First-principles data

Within rev-vdW-DF2 with spin-orbit coupling, 1L-WSe<sub>2</sub> on polar 1L-In<sub>2</sub>S<sub>3</sub> (α-In<sub>2</sub>Se<sub>3</sub> type) (2×2 on √3×√3 cells, rotated by 30°, the polar layer strained to fit, the polar layer's dipole away from WSe2, which lies on its sixfold side) (remark: not checked against measurements; rough, as the gap is nearly or fully closed) is found to have an E<sub>V</sub> − E<sub>vac</sub> for WSe<sub>2</sub> (E<sub>vac</sub> taken beneath the polar layer) of -4.186 eV, a ΔE<sub>C</sub> (WSe<sub>2</sub> − polar layer) of 1.510 eV and an energy of the WSe<sub>2</sub> conduction band bottom minus the vacuum energy under the polar layer of -2.857 eV.